Computed values

HfTiNbSn (P4mm), (110) surface, 7.4 Å film
functional: r2SCAN
D(E) averaged from about 0.2 eV below to about 0.2 eV above EF: 0.894 states/eV per atom

AgCaSr (C2/m)
functional: PBEsol
D(E) averaged from about 0.2 eV below to about 0.2 eV above EF: 0.710 states/eV per atom
Hill shear modulus: 11.10 GPa
VRH-averaged elastic modulus E: 28.82 GPa
Voigt-Reuss-Hill Poisson ratio ν_VRH: 0.298
longitudinal wave velocity of the polycrystalline aggregate: 3.151 km/s
transverse sound velocity vt of the polycrystalline aggregate: 1.690 km/s

V4AuCuC2 (P-6m2), (11-20) surface, 4.3 Å film
functional: PBEsol
D(E) averaged from about 0.2 eV below to about 0.2 eV above EF: 0.903 states/eV per atom

Zn6CuHf2(10-10) surface (P-3m1), thickness t = 9.2 Å
functional: BEEF-vdW
D(E) averaged from about 0.2 eV below to about 0.2 eV above EF: 0.626 states/eV per atom

TaHf4N4 (I4/m)
functional: HSE06
D(E) averaged from about 0.2 eV below to about 0.2 eV above EF: 0.212 states/eV per atom

CuPd2Zr (I4/mmm)
functional: r²SCAN+rVV10
D(E) averaged from about 0.2 eV below to about 0.2 eV above EF: 0.378 states/eV per atom
avg. Fermi velocity vF: 5.363 10⁵ m/s

TiNiAl2 (P3m1)
functional: r2SCAN
D(E) averaged from about 0.2 eV below to about 0.2 eV above EF: 0.490 states/eV per atom
avg. Fermi velocity vF: 2.145 10⁵ m/s

Sn6Fe4Y, (001) thin film, approximately 9 Å thick, indexed in the ordered unit cell, with Pb on the outermost Sn sites
functional: LDA
D(E) averaged from about 0.2 eV below to about 0.2 eV above EF: 0.868 states/eV per atom
spin polarisation in the vicinity of the Fermi level: -34.06 %
highest spin moment of any atom: 1.754 Bohr magnetons

ZrPdNiSn (F-43m), (110) surface, 4.5 Å film
functional: r2SCAN
D(E) averaged from about 0.2 eV below to about 0.2 eV above EF: 0.761 states/eV per atom

AgW(100) surface (Cmme), thickness t = 7.9 Å
functional: r2SCAN
D(E) averaged from about 0.2 eV below to about 0.2 eV above EF: 0.419 states/eV per atom

AuNi2PtSc4(10-10) surface (R-3m), thickness t = 5.3 Å
functional: r2SCAN
D(E) averaged from about 0.2 eV below to about 0.2 eV above EF: 0.761 states/eV per atom

Pt8Sb(100) surface (I4/mmm), thickness t = 8.4 Å
functional: PBEsol
D(E) averaged from about 0.2 eV below to about 0.2 eV above EF: 1.186 states/eV per atom

SnNiRh2 (Fm-3m)
functional: optPBE-vdW
D(E) averaged from about 0.2 eV below to about 0.2 eV above EF: 1.278 states/eV per atom
avg. Fermi velocity vF: 1.878 10⁵ m/s
spin polarisation in the vicinity of the Fermi level: -68.27 %
highest spin moment of any atom: 0.575 Bohr magnetons

NiPdCo3Fe5 (P4mm)
functional: vdW-DF
D(E) averaged from about 0.2 eV below to about 0.2 eV above EF: 0.818 states/eV per atom
spin polarisation in the vicinity of the Fermi level: -65.02 %
highest spin moment of any atom: 2.780 Bohr magnetons

Rb2CrCl4 (dirubidium chromium tetrachloride) (I4/mmm), (100) face, thickness t = 12.4 Å
functional: TM
D(E) averaged from about 0.2 eV below to about 0.2 eV above EF: 0.107 states/eV per atom
spin polarisation in the vicinity of the Fermi level: 100 %
highest spin moment of any atom: 3.778 Bohr magnetons

Zr2PtPdGa2 (P-6m2), (11-20) surface, 4.5 Å film
functional: optPBE-vdW
D(E) averaged from about 0.2 eV below to about 0.2 eV above EF: 1.075 states/eV per atom

Zn2Pt2Ti (C2/m)
functional: mBEEF
D(E) averaged from about 0.2 eV below to about 0.2 eV above EF: 0.458 states/eV per atom

Au2MnMg (P4/mmm)
functional: PBEsol+SOC
D(E) averaged from about 0.2 eV below to about 0.2 eV above EF: 0.423 states/eV per atom
highest spin moment of any atom: 3.832 Bohr magnetons
maximum absolute local orbital moment: 0.029 Bohr magnetons

AlGaCo2, (110) thin film, ~8 Å thick, outermost Al replaced by Mn
functional: HSE06
D(E) averaged from about 0.2 eV below to about 0.2 eV above EF: 0.354 states/eV per atom
spin polarisation in the vicinity of the Fermi level: -21.69 %
highest spin moment of any atom: 3.927 Bohr magnetons

Mg4PdAu2 (R-3m), (0001) surface, 21.9 Å film
functional: r²SCAN+SOC
D(E) averaged from about 0.2 eV below to about 0.2 eV above EF: 0.329 states/eV per atom

AlIrLu(10-10) surface (P-62m), thickness t = 17.9 Å
functional: PBEsol
D(E) averaged from about 0.2 eV below to about 0.2 eV above EF: 0.648 states/eV per atom

Sc4Co2Au (R-3m), (0001) surface, 7.1 Å film
functional: WC
D(E) averaged from about 0.2 eV below to about 0.2 eV above EF: 0.885 states/eV per atom

AlZn2PtY4(11-20) surface (R-3m), thickness t = 7.5 Å
functional: PBEsol
D(E) averaged from about 0.2 eV below to about 0.2 eV above EF: 0.746 states/eV per atom

In4Pd5Hf(101) surface (P4/mmm), thickness t = 9.7 Å
functional: HSE06
D(E) averaged from about 0.2 eV below to about 0.2 eV above EF: 0.409 states/eV per atom